DFT results

Cs2MoO2S2 in C2/c (-3.6% (001) biaxial strain) was studied in WC, where its calculated band gap equals 2.2 eV. Pb2ZnI6 in P-31m (lattice parameters set to Pb2CdI6 values) was studied in GW (G0W0 from r2SCAN), where its calculated band gap equals 3.6 eV. LaRuGe in P63/mmc was studied in DFT (PBEsol), where its calculated band gap equals 0.0 eV. ZrNi2Si2 in I4/mmm (+1.5% axial strain along [001] at fixed cross-section) was studied in BLYP, where its calculated band gap equals 0.0 eV. LiAlC in F-43m was studied in LC-ωPBE, where its calculated band gap equals 6.1 eV. BiScS3 in P2_1/m (lattice parameters set to BiInS3 values) was studied in HSE06 hybrid DFT, where its calculated band gap equals 2.3 eV. Experimentally, In2Te3 (F-43m) has a band gap of 1.2 eV. In2Te3 in P21/m was studied in B3PW91, where its calculated band gap equals 1.3 eV. BaNi3 in R-3m (+2% axial strain along [0001] at fixed cross-section) was studied in DFT-LDA, where its calculated band gap equals 0.0 eV. Within AK13, AsNO in P3_2 (lattice parameters set to PNO values) is found to have a calculated band gap of 3.5 eV. Within TASK, ordered ZrIn0.5Al0.5 in P4/mmm (+0.5% (100) biaxial strain) is found to have a calculated band gap of 0.0 eV. Bi4Se2S in R-3m was studied in HISS, where its calculated band gap equals 0.0 eV. Within PBEsol+DMFT, Pd2Au7 in P-31m is found to have a calculated band gap of 0.0 eV. Within PBEsol+D3(BJ), ordered CdSe0.125Te0.875 in P-4m2 is found to have a calculated band gap of 0.6 eV. SnPbCd2SeTe3 in Pm was studied in HSE06 hybrid DFT, where its calculated band gap equals 1.2 eV. CaIn2PbIBr5 in P1 was studied in HSE06 hybrid DFT, where its calculated band gap equals 3.7 eV. Within DFT (PBEsol), RbICl2 in R-3m is found to have a calculated band gap of 2.1 eV. In the lab, Y2O3 (cubic, Ia-3) shows a band gap of 5.6 eV. Gd2S3-type yttria was studied in TASK, where its calculated band gap equals 4.1 eV. Within B1WC, OsBiSb in Pmn2_1 is found to have a calculated band gap of 0.8 eV. Ti2W7 in P-3m1 was studied in DFT-LDA, where its calculated band gap equals 0.0 eV. Within HSE06 hybrid DFT, CsMg4Sb3 in P4/mmm (external pressure of 2 GPa) is found to have a calculated band gap of 1.3 eV. Zr3Si3N8 in R-3m was studied in vdW-DF3-opt2, where its calculated band gap equals 1.0 eV. MgScCuZn in F-43m was studied in N12-SX, where its calculated band gap equals 0.0 eV. Within DFT (PBEsol), Be3HgTe4 in P-43m is found to have a calculated band gap of 1.0 eV. TiTaNbC3 in P-3m1 was studied in r2SCAN+rVV10, where its calculated band gap equals 0.0 eV.